formula; space group; system; functional; remark; result
3-hexyne adsorbed on β-Si3N4(0001) with 6.0 F and 6.0 NH per nm²; -; molecular adsorption, coverage 0.67 nm⁻²; r2SCAN+rVV10; not checked against measurements; Ead (negative values indicate attraction to the surface) -0.55 eV
the gas-phase dissociative ionization e⁻ + ZrCl(OH)2 → ZrCl(OH) + OH⁺ + 2 e⁻; -; -; CCSD(T)//ωB97X-D3(BJ); "not checked against measurements; a ground state's spin is unsure"; 0 K thermochemical limit for the reaction 18.70 eV
atomic N adsorbed on α-cristobalite SiO2(101) with 4.9 F per nm²; -; coverage 0.61 per nm²; r2SCAN+rVV10; "not checked against measurements; at best metastable, as a reacted form is lower in r2SCAN+rVV10; a bond of the surface opens"; "Ead (negative values indicate attraction to the surface) -0.20 eV; adsorption energy relative to ½ N2 4.59 eV"
the reaction O2* → 2 O* on Si-terminated Mo3Si(110); -; -; RPBE//rev-vdW-DF2; it probably has a faster way to split; "activation energy from the adsorbed reactant 0.03 eV; transition-state energy relative to the gas-phase reactant -1.80 eV"
amorphous In-Ga-Zn oxide (In:Ga:Zn = 1:1:4); -; "O atom (bonded to 1 In and 3 Zn; 2.29 Å from the defect) at interstitial H (charge +1; as a hydroxyl; nearest metals Zn at 2.3 Å, Zn at 2.4 Å, Zn at 2.5 Å, Zn at 2.6 Å and In at 2.7 Å)"; HSE06 on r2SCAN geometries; "such values missed their lab check; a learned potential made the glass; the sign means little, as η is near 1"; ¹⁷O C_Q -2.72 MHz
tantalum hemicarbide (Ta2C); P-3m1; migration of the hydrogen interstitial, tunnelling ignored, direction of most rapid transport, along the (001) planes, exposed to 1 bar of H2 gas, dilute limit assumed, formation of compounds disregarded; r2SCAN + harmonic transition-state theory; "not checked against measurements; beyond the dilute limit, so only a formal value"; log10 permeability in atoms/(m·s) at 100 °C 14.8
amorphous InGaZnO_x (In/Ga/Zn molar ratio 2/1/1); -; "H atom (neighbours Zn at 1.70 Å (which has 4 O), In at 1.82 Å (5 O); nearest O at 2.62 and 2.65 Å) at an O vacancy holding one H (charge +1; as H on metal; the missing O was bonded to 1 In, 1 Ga and 2 Zn; nearest metals In at 1.9 Å, Zn at 2.0 Å, Zn at 2.1 Å, Ga at 2.2 Å and Ga at 3.6 Å)"; r²SCAN; "such values missed their lab check, which had only other elements; a learned potential made the glass"; "C_Q (e²qQ/h) of ²H 0.084 MHz; η (EFG) 0.02"
one Ni adatom on a free-standing one-layer h-BN sheet with a single B vacancy whose 3 rim atoms are O in place of the host atoms; -; -; RPBE on r2SCAN+rVV10 geometries; the same calculation in r2SCAN+rVV10 missed its lab check; "Eb at the lowest-energy site, relative to the free atom (positive = bound) -0.09 eV; relative energy of the deepest site (zero: adatom on pristine sheet) 0.52 eV"
Sr_i in amorphous SiO2; -; mean over the most stable site of each cell; HSE06 on r2SCAN geometries; "not checked against measurements; a learned potential made the glass"; transition level ε(+2/0) measured from the VBM 4.97 eV
amorphous-phase InGaZnO4; -; "O atom (bonded to 1 In, 1 Ga and 2 Zn; to 1 In, 1 Ga and 1 Zn without the defect; 2.76 Å from the defect) at an O vacancy (charge 0; the missing O was bonded to 1 In and 3 Zn; nearest metals In at 1.6 Å, Zn at 1.8 Å, Zn at 2.2 Å, Zn at 2.6 Å and In at 3.2 Å)"; HSE06 on r2SCAN geometries; "such values missed their lab check; a learned potential made the glass"; ¹⁷O C_Q 3.44 MHz
thermal ALD of Al3Ti on Al-terminated Al3Ti(110) from Ti(N(CH3)2)4, then Al(CH3CH(CH2)CH3)3; -; doses: 10 Pa for 2 s then 100 Pa for 10 s, with 5 s purges; a mean-field microkinetic model on RPBE//rev-vdW-DF2 (worse than guessing on published processes); "this model missed its lab check; the model has no sink for the precursor's carbon, so any that stays limits growth; saturation is unsure, as dense layers rebuild the surface; no growth of Al3Ti; that may be false, as this functional puts deposition too far uphill"; "net growth per cycle (GPC) of Al at 400 °C 0.00 atoms/nm²; net growth per cycle (GPC) of Ti at 400 °C 0.00 atoms/nm²"
aluminum nitride (AlN); -; Ni_{Al} defect, charge q = 0, 2S = 3, direction-averaged; PBEsol (partly with r2SCAN force constants) + T-matrix and Boltzmann transport; "the same calculation in r2SCAN missed its lab check; leaves out scattering by the defect's spin or reorientation"; "defect concentration for a 10% reduction in lattice thermal conductivity at 300 K 6.8e+18 cm⁻³; defect concentration for a 50% reduction in lattice thermal conductivity at 300 K 1.1e+20 cm⁻³"
reaction Ru(acac)2(CO)2* → Ru(acac)(CO)2* + acac* on Ru(0001) precovered with 5.7 NH per nm²; -; 1.59 nm² cell, acac: acetylacetonate; r2SCAN+rVV10//rev-vdW-DF2; "the same calculation in rev-vdW-DF2 missed its lab check on clean surfaces' barriers; DFT didn't follow the whole path"; activation energy from the adsorbed reactant 0.83 eV
clean Ge(111)-(2×2) with adatoms; -; "reaction SiH4(g) → SiH3* + H* (dissociative adsorption; SiH3 goes to the Ge rest atom and H to the Ge adatom) at an adatom and the nearest rest atom (bare Ge and bare Ge), lateral cell area of 1.66 nm²"; transition-state theory on RPBE//r2SCAN+rVV10; r2SCAN+rVV10 missed its lab check on barriers; "common logarithm of the barrier-crossing frequency per free site, in s⁻¹, from the gas at 1 Torr and 300 °C -7.9; common logarithm of the barrier-crossing frequency per free site, in s⁻¹, from the gas at 1 Torr and 400 °C -6.3; common logarithm of the barrier-crossing frequency per free site, in s⁻¹, from the gas at 1 Torr and 500 °C -5.2"
the aqueous cleavage of the Si-O bond of Si(OH)-O at a bridgehead of the cage Si(OSiH2O)3SiH (a cluster model of SiO2) by F⁻; -; 3 further explicit waters, etchant at 1 mol/L, associative path; ωB97M-V/C-PCM//B3LYP-D4; this method missed its lab check; "Gibbs free energy of activation ΔG‡ at 25 °C for the greatest climb from the reactants or any previously reached minimum 49.1 kJ/mol; base-10 logarithm of the per-bond Eyring rate in s⁻¹ at 25 °C and an etchant concentration of 1 mol L⁻¹ 4.2"
dissociation of adsorbed SiH into adsorbed H and Si on Mo(110); -; -; harmonic transition-state theory on RPBE//rev-vdW-DF2; -; "log10 of the forward rate constant in s⁻¹ at 200 °C 9.2; log10 of the forward rate constant in s⁻¹ at 300 °C 9.9; log10 of the forward rate constant in s⁻¹ at 400 °C 10.4; log₁₀(k_−1/s⁻¹), reverse step, per site with θ = 1 for each reacting adsorbate, T = 300 °C 7.6"
CH3CCHC(CH3)O(ads) → CH3CCHCCH3(ads) + O(ads) on Al-terminated θ-phase CuAl2(001); -; -; rev-vdW-DF2; this method missed its lab check; activation energy from the adsorbed reactant 0.32 eV
aqueous [In(SO3)(H2O)5]⁺; -; "pentagonal bipyramidal, singlet, ligand bound by 2 O; ligand, in any protonation state: sulfite"; B3LYP-D4/C-PCM with no outer waters; -; "O–H bond length for the most positively charged H 0.973 Å; vibrational zero-point energy 355.1 kJ/mol; number of atoms directly bonded to the indium atom 7"
bare (111) face of platinum; -; "reaction Si(nPr)(OMe)3 → C6H15O3Si* + H* (by C-H scission; Si(nPr)(OMe)3 = trimethoxy(propyl)silane), 1.07 nm² slab cell, gas phase at 10 Pa"; transition-state theory on rev-vdW-DF2//r2SCAN+rVV10; "this method missed its lab check on sticking probabilities; its electronic state is in doubt; with estimated vibrations"; "Arrhenius activation energy referenced to the adsorbed state at 250 °C 0.70 eV; log10 k_fwd (k_fwd in s⁻¹, adsorbed reactant) at 250 °C 6.0; common logarithm of the rate coefficient for the reverse process (per second) at 250 °C 5.8; log10 of the reaction probability per impingement at T = 250 °C -4.0"
amorphous InGaZnO_x (In/Ga/Zn molar ratio 4/1/1); -; "In atom (bonded to 5 O; 3.24 Å from the defect) at an O vacancy holding two H (charge +2; as one H on metal and a hydroxyl; the missing O was bonded to 2 In, 1 Ga and 1 Zn; nearest metals In at 1.6 Å, Ga at 2.4 Å, In at 2.5 Å, Zn at 2.8 Å and In at 3.7 Å)"; HSE06 on r2SCAN geometries; "such values missed their lab check, which had only other elements; a learned potential made the glass; the sign means little, as η is near 1"; ¹¹⁵In C_Q -227 MHz
Mg segregated at the fcc Rh Σ5 (210)[001] symmetric tilt GB; -; substitutional at Rh site, 6.19 solute atoms/nm²; LAK + Landauer transport; "the same calculation in r2SCAN missed its lab check on pure metals' clean boundaries; may not be converged"; "ΔRA relative to the clean boundary 0.295 fΩ m²; resistance-area product 0.596 fΩ m²; R̄ 58.6 %; ballistic Landauer conductance per unit area 0.9827 ×10¹⁵ S/m²"
3C-SiC; F-43m; V on C's site, charge +3, V relaxed off the site, like an interstitial beside a vacancy, no free-carrier scattering, 1e20 defects/cm³; PBEsol (partly with r2SCAN force constants) + T-matrix and Boltzmann transport; "the same calculation in r2SCAN missed its lab check on dopants that give free carriers; the defect's scattering is probably a little low; may not be converged in the phonon mesh"; "phonon thermal conductivity at 200 K 210 W m⁻¹ K⁻¹; phonon thermal conductivity at 400 K 122 W m⁻¹ K⁻¹; phonon thermal conductivity at 600 K 90.4 W m⁻¹ K⁻¹"
fluorinated bixbyite In2O3(111), with 3.4 F per nm²; -; reaction In(OCH3)2* + F* + CH3OH(g) → In(OCH3)3* + HF(g) at a top In atom (originally bonded to 3 O and 3 F), 1.78 nm² cell; RPBE//r2SCAN+rVV10; not checked against measurements; ligand-uptake reaction energy 0.48 eV
Nb2Se3; P2_1/m; r2SCAN cell and atomic positions, with c > a > b; LAK + Boltzmann transport with a constant mean free path; not checked against measurements; "transverse orbital magnetoresistance Δρ/ρ at Bλ = 100 T nm (averaged over three axes) 3.2 %; transverse orbital magnetoresistance Δρ/ρ at Bλ = 1000 T nm (averaged over three axes) 69 %; orbital LMR at B × MFP = 100 T nm (mean of three axes) 1.6 %; orbital LMR at B × MFP = 1000 T nm (mean of three axes) 27 %"